Relaxed structures from a DFT study of Pd on Ta's site at the ⟨100⟩ edge dislocation in Ta (Im-3m)

They can include metastable forms and reference structures, such as a clean host or a free molecule. Learned potentials proposed many of the starting structures, and made any amorphous part.

The defect in the dipole's cell (PdTa407), relaxed in PBEsol with the first 198 atoms held:
408
Lattice="28.0768 0 0 0.112 27.8346 2.3206 0 0 9.2825" pbc="T T T"
Ta 1.74 1.215 2.318
Ta 12.309 1.242 2.318
Ta 5.327 1.472 2.318
Ta 8.729 1.502 2.318
Ta 17.715 3.101 2.318
Ta 21.093 3.052 2.319
Ta 24.468 3.122 2.318
Ta 14.313 3.249 2.318
Ta 27.883 3.274 2.318
Ta 3.347 3.497 2.319
Ta 10.697 3.538 2.317
Ta 7.019 3.828 2.317
Ta 16.106 5.436 2.319
Ta 19.435 5.353 2.319
Ta 22.764 5.365 2.319
Ta 26.097 5.458 2.318
Ta 1.37 5.593 2.318
Ta 12.763 5.572 2.317
Ta 4.778 5.749 2.321
Ta 9.258 5.774 2.313
Ta 17.836 7.697 2.318
Ta 21.106 7.659 2.319
Ta 24.381 7.711 2.319
Ta 14.589 7.81 2.318
Ta 27.636 7.831 2.318
Ta 2.739 8.019 2.319
Ta 11.427 8.005 2.315
Ta 5.71 8.284 2.317
Ta 8.484 8.375 2.315
Ta 0.963 10.323 2.319
Ta 13.211 10.316 2.317
Ta 4.005 10.595 2.318
Ta 10.188 10.617 2.316
Ta 7.082 10.804 2.316
Ta 5.515 13.109 2.318
Ta 8.672 13.114 2.316
Ta 3.933 15.4 2.317
Ta 10.266 15.406 2.318
Ta 7.101 15.495 2.317
Ta 5.497 17.825 2.317
Ta 8.721 17.83 2.318
Ta 7.118 20.176 2.318
Ta 5.461 22.47 2.318
Ta 8.789 22.482 2.318
Ta 3.756 24.713 2.319
Ta 10.51 24.734 2.319
Ta 7.131 24.783 2.318
Ta 1.984 26.882 2.318
Ta 12.273 26.921 2.318
Ta 5.442 27.041 2.318
Ta 8.841 27.06 2.318
Ta 14.161 1.058 4.639
Ta 28.016 1.079 4.639
Ta 3.553 1.359 4.638
Ta 10.469 1.425 4.638
Ta 7.043 1.525 4.638
Ta 19.401 3.06 4.639
Ta 22.783 3.075 4.639
Ta 16.023 3.164 4.639
Ta 26.164 3.188 4.639
Ta 1.551 3.376 4.639
Ta 12.562 3.352 4.638
Ta 5.207 3.688 4.639
Ta 8.789 3.801 4.638
Ta 21.1 5.344 4.639
Ta 17.769 5.387 4.64
Ta 24.431 5.407 4.639
Ta 14.436 5.5 4.639
Ta 27.765 5.52 4.638
Ta 11.097 5.629 4.637
Ta 3.053 5.663 4.64
Ta 6.778 5.936 4.645
Ta 16.206 7.748 4.639
Ta 19.47 7.666 4.639
Ta 22.744 7.674 4.64
Ta 26.014 7.767 4.639
Ta 1.161 7.909 4.639
Ta 12.992 7.902 4.637
Ta 4.266 8.111 4.638
Ta 9.918 8.076 4.635
Ta 7.119 8.6 4.637
Ta 2.487 10.444 4.639
Ta 11.692 10.442 4.636
Ta 5.509 10.768 4.638
Ta 8.679 10.779 4.637
Ta 3.943 13.016 4.638
Ta 10.246 13.026 4.637
Ta 7.096 13.143 4.637
Ta 5.514 15.464 4.637
Ta 8.687 15.472 4.638
Ta 7.109 17.841 4.638
Ta 5.48 20.161 4.638
Ta 8.754 20.169 4.639
Ta 7.124 22.491 4.639
Ta 5.441 24.76 4.639
Ta 8.823 24.775 4.639
Ta 3.726 26.98 4.638
Ta 10.546 27.007 4.639
Ta 7.143 27.07 4.639
Ta 1.74 1.215 6.959
Ta 12.309 1.242 6.959
Ta 5.327 1.472 6.959
Ta 8.729 1.501 6.959
Ta 17.715 3.101 6.96
Ta 21.093 3.052 6.96
Ta 24.468 3.122 6.959
Ta 14.313 3.249 6.96
Ta 27.883 3.274 6.959
Ta 3.347 3.497 6.96
Ta 10.697 3.538 6.958
Ta 7.019 3.828 6.959
Ta 16.106 5.436 6.96
Ta 19.435 5.353 6.96
Ta 22.764 5.365 6.96
Ta 26.097 5.458 6.959
Ta 1.37 5.593 6.959
Ta 12.763 5.572 6.958
Ta 4.778 5.749 6.962
Ta 9.258 5.774 6.954
Ta 17.836 7.697 6.96
Ta 21.106 7.659 6.961
Ta 24.381 7.711 6.96
Ta 14.589 7.81 6.959
Ta 27.636 7.831 6.959
Ta 2.739 8.019 6.96
Ta 11.427 8.005 6.956
Ta 5.71 8.284 6.958
Ta 8.484 8.375 6.956
Ta 0.963 10.323 6.96
Ta 13.211 10.316 6.958
Ta 4.005 10.595 6.959
Ta 10.188 10.617 6.957
Ta 7.082 10.804 6.958
Ta 5.515 13.109 6.959
Ta 8.672 13.114 6.957
Ta 3.933 15.4 6.958
Ta 10.266 15.406 6.959
Ta 7.101 15.495 6.958
Ta 5.497 17.825 6.958
Ta 8.721 17.83 6.959
Ta 7.118 20.176 6.959
Ta 5.461 22.47 6.96
Ta 8.789 22.482 6.959
Ta 3.756 24.713 6.96
Ta 10.51 24.734 6.96
Ta 7.131 24.783 6.959
Ta 1.984 26.882 6.959
Ta 12.273 26.921 6.959
Ta 5.442 27.041 6.959
Ta 8.841 27.06 6.96
Ta 14.162 1.058 9.28
Ta 28.016 1.079 9.28
Ta 3.553 1.359 9.279
Ta 10.469 1.425 9.279
Ta 7.043 1.525 9.279
Ta 19.401 3.06 9.28
Ta 22.783 3.075 9.28
Ta 16.023 3.164 9.28
Ta 26.164 3.188 9.28
Ta 1.551 3.376 9.28
Ta 12.562 3.352 9.279
Ta 5.206 3.688 9.28
Ta 8.789 3.801 9.279
Ta 21.1 5.343 9.28
Ta 17.769 5.387 9.281
Ta 24.431 5.407 9.279
Ta 14.436 5.5 9.28
Ta 27.765 5.52 9.279
Ta 11.097 5.629 9.277
Ta 3.053 5.663 9.281
Ta 6.778 5.936 9.285
Ta 16.206 7.748 9.28
Ta 19.47 7.666 9.28
Ta 22.744 7.674 9.281
Ta 26.014 7.767 9.28
Ta 1.161 7.909 9.28
Ta 12.992 7.902 9.277
Ta 4.266 8.111 9.279
Ta 9.918 8.076 9.276
Ta 7.119 8.6 9.277
Ta 2.487 10.444 9.28
Ta 11.692 10.442 9.277
Ta 5.509 10.768 9.279
Ta 8.679 10.779 9.277
Ta 3.943 13.016 9.279
Ta 10.246 13.026 9.278
Ta 7.096 13.143 9.278
Ta 5.514 15.464 9.278
Ta 8.687 15.472 9.279
Ta 7.109 17.841 9.278
Ta 5.48 20.161 9.279
Ta 8.754 20.169 9.28
Ta 7.125 22.491 9.279
Ta 5.441 24.76 9.28
Ta 8.823 24.775 9.28
Ta 3.726 26.98 9.279
Ta 10.546 27.007 9.279
Ta 7.143 27.07 9.279
Ta 19.384 0.772 2.318
Ta 22.779 0.789 2.319
Ta 15.954 0.911 2.319
Ta 26.241 0.956 2.319
Ta 19.505 10.007 2.318
Ta 22.726 10.013 2.319
Ta 16.318 10.116 2.318
Ta 25.92 10.128 2.32
Ta 17.96 12.431 2.322
Ta 21.123 12.351 2.321
Ta 24.289 12.441 2.322
Ta 14.853 12.636 2.319
Ta 27.401 12.644 2.321
Ta 2.403 12.882 2.319
Ta 11.786 12.89 2.318
Ta 19.551 14.738 2.312
Ta 22.708 14.746 2.313
Ta 16.436 14.942 2.324
Ta 25.816 14.957 2.323
Ta 0.815 15.196 2.32
Ta 13.372 15.197 2.319
Ta 21.139 17.039 2.322
Ta 18.044 17.228 2.313
Ta 24.191 17.261 2.315
Ta 15.009 17.514 2.319
Ta 27.254 17.51 2.318
Ta 2.303 17.705 2.319
Ta 11.905 17.717 2.32
Ta 19.732 19.445 2.277
Ta 22.497 19.579 2.292
Ta 16.793 19.828 2.311
Ta 25.477 19.816 2.315
Ta 0.588 19.999 2.32
Ta 13.634 20.024 2.318
Ta 3.844 20.122 2.318
Ta 10.388 20.138 2.319
Ta 23.465 22.073 2.293
Ta 26.857 22.239 2.316
Ta 15.462 22.26 2.315
Ta 2.127 22.375 2.32
Ta 12.118 22.4 2.318
Ta 21.218 23.986 2.301
Ta 17.538 24.282 2.311
Ta 24.894 24.343 2.31
Ta 0.343 24.56 2.319
Ta 13.916 24.586 2.317
Ta 19.499 26.319 2.32
Ta 22.896 26.358 2.317
Ta 15.923 26.586 2.315
Ta 26.491 26.623 2.317
Ta 18.981 22.036 2.368
Ta 17.681 0.823 4.641
Ta 21.079 0.762 4.641
Ta 24.496 0.855 4.64
Ta 17.906 10.05 4.639
Ta 21.115 9.999 4.641
Ta 24.327 10.061 4.641
Ta 14.752 10.207 4.638
Ta 27.493 10.219 4.64
Ta 19.54 12.372 4.64
Ta 22.709 12.381 4.642
Ta 16.4 12.523 4.639
Ta 25.851 12.534 4.64
Ta 0.864 12.761 4.639
Ta 13.317 12.757 4.638
Ta 21.129 14.703 4.641
Ta 17.989 14.82 4.642
Ta 24.267 14.838 4.64
Ta 14.914 15.076 4.639
Ta 27.348 15.077 4.64
Ta 2.365 15.309 4.638
Ta 11.828 15.314 4.639
Ta 19.552 17.09 4.641
Ta 22.691 17.107 4.641
Ta 16.535 17.388 4.641
Ta 25.723 17.393 4.64
Ta 0.719 17.618 4.639
Ta 13.477 17.626 4.639
Ta 3.893 17.778 4.637
Ta 10.322 17.79 4.639
Ta 21.069 19.32 4.644
Ta 18.288 19.749 4.643
Ta 23.938 19.721 4.64
Ta 15.234 19.927 4.641
Ta 27.052 19.924 4.639
Ta 2.207 20.065 4.639
Ta 12.021 20.087 4.639
Ta 21.544 21.938 4.625
Ta 17.116 22.207 4.641
Ta 25.17 22.167 4.638
Ta 0.458 22.312 4.639
Ta 13.79 22.334 4.639
Ta 3.792 22.425 4.639
Ta 10.457 22.449 4.638
Ta 19.441 24.034 4.639
Ta 23.053 24.166 4.638
Ta 15.669 24.483 4.64
Ta 26.669 24.454 4.639
Ta 2.061 24.645 4.639
Ta 12.204 24.671 4.639
Ta 21.18 26.306 4.639
Ta 17.758 26.403 4.639
Ta 24.682 26.482 4.639
Ta 0.207 26.755 4.639
Ta 14.067 26.774 4.638
Ta 18.984 22.034 6.916
Ta 19.383 0.769 6.96
Ta 22.782 0.792 6.96
Ta 15.954 0.908 6.96
Ta 26.239 0.956 6.96
Ta 19.505 10.007 6.962
Ta 22.726 10.013 6.963
Ta 16.317 10.116 6.959
Ta 25.92 10.128 6.96
Ta 17.96 12.431 6.958
Ta 21.123 12.35 6.96
Ta 24.29 12.44 6.96
Ta 14.852 12.636 6.957
Ta 27.4 12.644 6.958
Ta 2.403 12.882 6.958
Ta 11.786 12.89 6.957
Ta 19.551 14.738 6.971
Ta 22.708 14.746 6.968
Ta 16.435 14.941 6.957
Ta 25.817 14.958 6.956
Ta 0.816 15.196 6.959
Ta 13.373 15.197 6.958
Ta 21.138 17.038 6.961
Ta 18.043 17.227 6.97
Ta 24.193 17.261 6.964
Ta 15.009 17.515 6.962
Ta 27.254 17.51 6.961
Ta 2.303 17.706 6.957
Ta 11.905 17.717 6.958
Ta 19.73 19.443 7.012
Ta 22.496 19.576 6.993
Ta 16.793 19.827 6.973
Ta 25.477 19.817 6.963
Ta 0.588 19.999 6.958
Ta 13.633 20.024 6.961
Ta 3.843 20.122 6.958
Ta 10.388 20.139 6.958
Ta 23.462 22.073 6.978
Ta 26.857 22.239 6.962
Ta 15.462 22.261 6.964
Ta 2.128 22.375 6.959
Ta 12.118 22.401 6.959
Ta 21.218 23.986 6.976
Ta 17.54 24.281 6.968
Ta 24.892 24.343 6.966
Ta 0.344 24.56 6.959
Ta 13.916 24.585 6.96
Ta 19.5 26.319 6.958
Ta 22.896 26.358 6.961
Ta 15.923 26.585 6.963
Ta 26.49 26.623 6.961
Ta 17.681 0.823 9.279
Ta 21.079 0.762 9.279
Ta 24.496 0.855 9.281
Ta 17.902 10.045 9.28
Ta 21.116 9.996 9.282
Ta 24.33 10.058 9.282
Ta 14.751 10.207 9.28
Ta 27.494 10.218 9.281
Ta 19.537 12.366 9.282
Ta 22.711 12.376 9.282
Ta 16.394 12.516 9.28
Ta 25.858 12.527 9.281
Ta 0.868 12.76 9.28
Ta 13.312 12.756 9.279
Ta 21.127 14.702 9.282
Ta 17.967 14.799 9.282
Ta 24.288 14.814 9.281
Ta 14.905 15.076 9.28
Ta 27.354 15.08 9.281
Ta 2.364 15.309 9.28
Ta 11.828 15.314 9.28
Ta 19.53 17.038 9.283
Ta 22.721 17.065 9.28
Ta 16.524 17.384 9.282
Ta 25.725 17.394 9.281
Ta 0.73 17.617 9.279
Ta 13.465 17.626 9.281
Ta 3.894 17.778 9.278
Ta 10.32 17.789 9.28
Pd 21.115 19.149 9.285
Ta 18.29 19.718 9.285
Ta 23.97 19.699 9.281
Ta 15.215 19.93 9.282
Ta 27.077 19.924 9.28
Ta 2.21 20.065 9.28
Ta 12.015 20.088 9.28
Ta 21.537 21.827 9.276
Ta 17.148 22.183 9.282
Ta 25.173 22.156 9.278
Ta 0.465 22.315 9.28
Ta 13.787 22.336 9.28
Ta 3.794 22.427 9.28
Ta 10.455 22.45 9.279
Ta 19.472 23.982 9.28
Ta 23.023 24.153 9.279
Ta 15.674 24.47 9.28
Ta 26.682 24.458 9.28
Ta 2.061 24.647 9.28
Ta 12.204 24.671 9.28
Ta 21.178 26.3 9.281
Ta 17.768 26.389 9.28
Ta 24.679 26.476 9.281
Ta 0.21 26.759 9.28
Ta 14.066 26.774 9.28

The defect in the dipole's cell (PdTa407), relaxed in PBEsol with the first 198 atoms held:
408
Lattice="28.0768 0 0 0.112 27.8346 2.3206 0 0 9.2825" pbc="T T T"
Ta 26.24 0.953 2.319
Ta 1.74 1.215 2.318
Ta 12.309 1.242 2.318
Ta 5.327 1.472 2.318
Ta 8.729 1.502 2.318
Ta 17.715 3.101 2.318
Ta 21.093 3.052 2.319
Ta 24.468 3.122 2.318
Ta 14.313 3.249 2.318
Ta 27.883 3.274 2.318
Ta 3.347 3.497 2.319
Ta 10.697 3.538 2.317
Ta 7.019 3.828 2.317
Ta 16.106 5.436 2.319
Ta 19.435 5.353 2.319
Ta 22.764 5.365 2.319
Ta 26.097 5.458 2.318
Ta 1.37 5.593 2.318
Ta 12.763 5.572 2.317
Ta 4.778 5.749 2.321
Ta 9.258 5.774 2.313
Ta 17.836 7.697 2.318
Ta 21.106 7.659 2.319
Ta 24.381 7.711 2.319
Ta 14.589 7.81 2.318
Ta 27.636 7.831 2.318
Ta 2.739 8.019 2.319
Ta 11.427 8.005 2.315
Ta 5.71 8.284 2.317
Ta 8.484 8.375 2.315
Ta 0.963 10.323 2.319
Ta 4.005 10.595 2.318
Ta 10.188 10.617 2.316
Ta 7.082 10.804 2.316
Ta 2.404 12.882 2.318
Ta 5.515 13.109 2.318
Ta 8.672 13.114 2.316
Ta 3.933 15.4 2.317
Ta 7.101 15.495 2.317
Ta 5.497 17.825 2.317
Ta 3.844 20.124 2.318
Ta 7.118 20.176 2.318
Ta 5.461 22.47 2.318
Ta 3.756 24.713 2.319
Ta 7.131 24.783 2.318
Ta 1.984 26.882 2.318
Ta 5.442 27.041 2.318
Ta 8.841 27.06 2.318
Ta 28.016 1.079 4.639
Ta 3.553 1.359 4.638
Ta 10.469 1.425 4.638
Ta 7.043 1.525 4.638
Ta 19.401 3.06 4.639
Ta 22.783 3.075 4.639
Ta 16.023 3.164 4.639
Ta 26.164 3.188 4.639
Ta 1.551 3.376 4.639
Ta 12.562 3.352 4.638
Ta 5.207 3.688 4.639
Ta 8.789 3.801 4.638
Ta 21.1 5.344 4.639
Ta 17.769 5.387 4.64
Ta 24.431 5.407 4.639
Ta 14.436 5.5 4.639
Ta 27.765 5.52 4.638
Ta 11.097 5.629 4.637
Ta 3.053 5.663 4.64
Ta 6.778 5.936 4.645
Ta 16.206 7.748 4.639
Ta 19.47 7.666 4.639
Ta 22.744 7.674 4.64
Ta 26.014 7.767 4.639
Ta 1.161 7.909 4.639
Ta 12.992 7.902 4.637
Ta 4.266 8.111 4.638
Ta 9.918 8.076 4.635
Ta 7.119 8.6 4.637
Ta 27.495 10.216 4.64
Ta 2.487 10.444 4.639
Ta 11.692 10.442 4.636
Ta 5.509 10.768 4.638
Ta 8.679 10.779 4.637
Ta 3.943 13.016 4.638
Ta 7.096 13.143 4.637
Ta 2.367 15.309 4.639
Ta 5.514 15.464 4.637
Ta 8.687 15.472 4.638
Ta 3.894 17.779 4.637
Ta 7.109 17.841 4.638
Ta 5.48 20.161 4.638
Ta 3.793 22.427 4.64
Ta 7.124 22.491 4.639
Ta 2.06 24.647 4.64
Ta 5.441 24.76 4.639
Ta 8.823 24.775 4.639
Ta 0.208 26.756 4.639
Ta 3.726 26.98 4.638
Ta 10.546 27.007 4.639
Ta 7.143 27.07 4.639
Ta 26.24 0.953 6.96
Ta 1.74 1.215 6.959
Ta 12.309 1.242 6.959
Ta 5.327 1.472 6.959
Ta 8.729 1.501 6.959
Ta 17.715 3.101 6.96
Ta 21.093 3.052 6.96
Ta 24.468 3.122 6.959
Ta 14.313 3.249 6.96
Ta 27.883 3.274 6.959
Ta 3.347 3.497 6.96
Ta 10.697 3.538 6.958
Ta 7.019 3.828 6.959
Ta 16.106 5.436 6.96
Ta 19.435 5.353 6.96
Ta 22.764 5.365 6.96
Ta 26.097 5.458 6.959
Ta 1.37 5.593 6.959
Ta 12.763 5.572 6.958
Ta 4.778 5.749 6.962
Ta 9.258 5.774 6.954
Ta 17.836 7.697 6.96
Ta 21.106 7.659 6.961
Ta 24.381 7.711 6.96
Ta 14.589 7.81 6.959
Ta 27.636 7.831 6.959
Ta 2.739 8.019 6.96
Ta 11.427 8.005 6.956
Ta 5.71 8.284 6.958
Ta 8.484 8.375 6.956
Ta 0.963 10.323 6.96
Ta 4.005 10.595 6.959
Ta 10.188 10.617 6.957
Ta 7.082 10.804 6.958
Ta 2.404 12.882 6.959
Ta 5.515 13.109 6.959
Ta 8.672 13.114 6.957
Ta 3.933 15.4 6.958
Ta 7.101 15.495 6.958
Ta 5.497 17.825 6.958
Ta 3.844 20.124 6.959
Ta 7.118 20.176 6.959
Ta 5.461 22.47 6.96
Ta 3.756 24.713 6.96
Ta 7.131 24.783 6.959
Ta 1.984 26.882 6.959
Ta 5.442 27.041 6.959
Ta 8.841 27.06 6.96
Ta 28.016 1.079 9.28
Ta 3.553 1.359 9.279
Ta 10.469 1.425 9.279
Ta 7.043 1.525 9.279
Ta 19.401 3.06 9.28
Ta 22.783 3.075 9.28
Ta 16.023 3.164 9.28
Ta 26.164 3.188 9.28
Ta 1.551 3.376 9.28
Ta 12.562 3.352 9.279
Ta 5.206 3.688 9.28
Ta 8.789 3.801 9.279
Ta 21.1 5.343 9.28
Ta 17.769 5.387 9.281
Ta 24.431 5.407 9.279
Ta 14.436 5.5 9.28
Ta 27.765 5.52 9.279
Ta 11.097 5.629 9.277
Ta 3.053 5.663 9.281
Ta 6.778 5.936 9.285
Ta 16.206 7.748 9.28
Ta 19.47 7.666 9.28
Ta 22.744 7.674 9.281
Ta 26.014 7.767 9.28
Ta 1.161 7.909 9.28
Ta 12.992 7.902 9.277
Ta 4.266 8.111 9.279
Ta 9.918 8.076 9.276
Ta 7.119 8.6 9.277
Ta 27.495 10.216 9.28
Ta 2.487 10.444 9.28
Ta 11.692 10.442 9.277
Ta 5.509 10.768 9.279
Ta 8.679 10.779 9.277
Ta 3.943 13.016 9.279
Ta 7.096 13.143 9.278
Ta 2.367 15.309 9.279
Ta 5.514 15.464 9.278
Ta 8.687 15.472 9.279
Ta 3.894 17.779 9.278
Ta 7.109 17.841 9.278
Ta 5.48 20.161 9.279
Ta 3.793 22.427 9.28
Ta 7.125 22.491 9.279
Ta 2.06 24.647 9.28
Ta 5.441 24.76 9.28
Ta 8.823 24.775 9.28
Ta 0.208 26.756 9.28
Ta 3.726 26.98 9.279
Ta 10.546 27.007 9.279
Ta 7.143 27.07 9.279
Ta 19.384 0.771 2.317
Ta 22.778 0.791 2.317
Ta 15.954 0.91 2.318
Ta 19.506 10.007 2.319
Ta 22.729 10.013 2.32
Ta 16.317 10.113 2.317
Ta 25.921 10.13 2.32
Ta 13.21 10.313 2.317
Ta 21.126 12.347 2.32
Ta 17.961 12.423 2.319
Ta 24.292 12.443 2.32
Ta 14.847 12.626 2.317
Ta 27.402 12.645 2.319
Ta 11.782 12.887 2.317
Ta 19.554 14.721 2.32
Ta 22.717 14.738 2.319
Ta 16.42 14.909 2.319
Ta 25.812 14.967 2.319
Ta 0.816 15.194 2.318
Ta 13.37 15.198 2.318
Ta 10.264 15.406 2.317
Ta 21.161 17.008 2.319
Ta 17.995 17.159 2.321
Ta 24.2 17.271 2.318
Ta 15.006 17.511 2.319
Ta 27.255 17.511 2.318
Ta 2.301 17.706 2.317
Ta 11.9 17.716 2.319
Ta 8.718 17.83 2.318
Pd 19.617 19.225 2.319
Ta 22.445 19.582 2.318
Ta 16.755 19.803 2.321
Ta 25.487 19.823 2.319
Ta 0.591 19.997 2.319
Ta 13.614 20.023 2.319
Ta 10.387 20.139 2.318
Ta 19.073 21.898 2.324
Ta 23.437 22.078 2.317
Ta 26.862 22.239 2.319
Ta 15.459 22.253 2.32
Ta 2.13 22.375 2.319
Ta 12.115 22.403 2.319
Ta 8.788 22.483 2.317
Ta 21.194 23.967 2.319
Ta 17.594 24.237 2.319
Ta 24.886 24.331 2.318
Ta 0.346 24.56 2.319
Ta 13.911 24.587 2.318
Ta 10.511 24.735 2.318
Ta 19.499 26.311 2.319
Ta 22.886 26.348 2.319
Ta 15.943 26.565 2.319
Ta 26.49 26.623 2.319
Ta 12.274 26.924 2.317
Ta 17.683 0.821 4.639
Ta 21.08 0.762 4.64
Ta 24.493 0.856 4.64
Ta 14.165 1.056 4.639
Ta 17.905 10.045 4.638
Ta 21.117 9.997 4.64
Ta 24.33 10.06 4.641
Ta 14.75 10.204 4.639
Ta 19.541 12.367 4.642
Ta 22.711 12.382 4.644
Ta 16.397 12.514 4.64
Ta 25.854 12.534 4.64
Ta 0.865 12.762 4.64
Ta 13.314 12.755 4.64
Ta 10.244 13.026 4.638
Ta 21.132 14.713 4.634
Ta 17.98 14.809 4.637
Ta 24.272 14.838 4.643
Ta 14.903 15.068 4.645
Ta 27.349 15.077 4.64
Ta 11.826 15.315 4.638
Ta 19.545 17.061 4.647
Ta 22.684 17.118 4.635
Ta 16.537 17.384 4.64
Ta 25.721 17.397 4.635
Ta 0.725 17.616 4.639
Ta 13.466 17.621 4.638
Ta 10.317 17.79 4.64
Ta 21.039 19.31 4.594
Ta 18.264 19.735 4.624
Ta 23.935 19.725 4.621
Ta 15.227 19.923 4.639
Ta 27.06 19.922 4.636
Ta 2.212 20.064 4.639
Ta 12.016 20.088 4.639
Ta 8.753 20.17 4.639
Ta 17.139 22.181 4.604
Ta 25.183 22.164 4.636
Ta 0.465 22.311 4.638
Ta 13.791 22.335 4.637
Ta 10.456 22.452 4.639
Ta 19.438 23.998 4.623
Ta 23.051 24.168 4.627
Ta 15.678 24.474 4.629
Ta 26.681 24.458 4.636
Ta 12.207 24.672 4.639
Ta 21.174 26.299 4.648
Ta 17.766 26.395 4.635
Ta 24.681 26.483 4.635
Ta 14.073 26.773 4.635
Ta 21.548 21.925 4.804
Ta 19.384 0.771 6.961
Ta 22.778 0.791 6.963
Ta 15.954 0.91 6.961
Ta 19.507 10.01 6.961
Ta 22.726 10.017 6.961
Ta 16.32 10.117 6.958
Ta 25.919 10.13 6.961
Ta 13.211 10.315 6.958
Ta 17.962 12.431 6.96
Ta 21.124 12.355 6.962
Ta 24.288 12.447 6.961
Ta 14.855 12.634 6.959
Ta 27.4 12.644 6.96
Ta 11.784 12.888 6.957
Ta 19.554 14.731 6.961
Ta 22.699 14.754 6.959
Ta 16.441 14.942 6.96
Ta 25.808 14.96 6.961
Ta 0.816 15.195 6.959
Ta 13.372 15.192 6.959
Ta 10.263 15.406 6.959
Ta 21.133 17.079 6.961
Ta 18.039 17.231 6.961
Ta 24.2 17.259 6.96
Ta 15.003 17.506 6.96
Ta 27.246 17.511 6.96
Ta 2.3 17.706 6.958
Ta 11.908 17.717 6.96
Ta 8.721 17.83 6.958
Ta 19.733 19.501 6.961
Ta 22.502 19.588 6.96
Ta 16.784 19.823 6.962
Ta 25.481 19.814 6.96
Ta 0.587 19.997 6.96
Ta 13.635 20.022 6.961
Ta 10.391 20.14 6.959
Ta 18.926 22.065 6.966
Ta 23.53 22.091 6.959
Ta 26.866 22.237 6.96
Ta 15.462 22.261 6.961
Ta 2.127 22.373 6.96
Ta 12.125 22.401 6.959
Ta 8.792 22.483 6.959
Ta 21.213 24.016 6.961
Ta 17.512 24.289 6.961
Ta 24.915 24.358 6.959
Ta 0.346 24.561 6.96
Ta 13.927 24.58 6.959
Ta 10.513 24.735 6.96
Ta 19.486 26.325 6.96
Ta 22.905 26.363 6.96
Ta 15.92 26.587 6.96
Ta 26.493 26.627 6.96
Ta 12.282 26.919 6.959
Ta 21.55 21.925 9.113
Ta 17.678 0.822 9.281
Ta 21.08 0.758 9.281
Ta 24.493 0.852 9.281
Ta 14.172 1.051 9.28
Ta 17.905 10.045 9.28
Ta 21.117 9.996 9.283
Ta 24.33 10.06 9.282
Ta 14.751 10.204 9.279
Ta 19.541 12.368 9.279
Ta 22.711 12.382 9.28
Ta 16.396 12.514 9.278
Ta 25.854 12.534 9.28
Ta 0.865 12.762 9.28
Ta 13.313 12.755 9.277
Ta 10.245 13.026 9.277
Ta 21.132 14.713 9.287
Ta 17.979 14.809 9.285
Ta 24.272 14.839 9.277
Ta 14.903 15.067 9.274
Ta 27.35 15.078 9.28
Ta 11.826 15.314 9.279
Ta 19.545 17.061 9.274
Ta 22.684 17.118 9.284
Ta 16.538 17.385 9.282
Ta 25.721 17.397 9.284
Ta 0.725 17.616 9.28
Ta 13.466 17.621 9.281
Ta 10.317 17.789 9.278
Ta 21.037 19.311 9.326
Ta 18.264 19.738 9.298
Ta 23.936 19.725 9.298
Ta 15.227 19.922 9.284
Ta 27.061 19.922 9.284
Ta 2.212 20.064 9.279
Ta 12.015 20.087 9.28
Ta 8.754 20.171 9.279
Ta 17.136 22.182 9.319
Ta 25.183 22.163 9.283
Ta 0.465 22.311 9.282
Ta 13.791 22.335 9.283
Ta 10.456 22.452 9.278
Ta 19.437 23.998 9.299
Ta 23.05 24.168 9.293
Ta 15.677 24.474 9.292
Ta 26.681 24.458 9.283
Ta 12.207 24.671 9.279
Ta 21.174 26.3 9.273
Ta 17.765 26.395 9.286
Ta 24.681 26.484 9.285
Ta 14.073 26.772 9.284
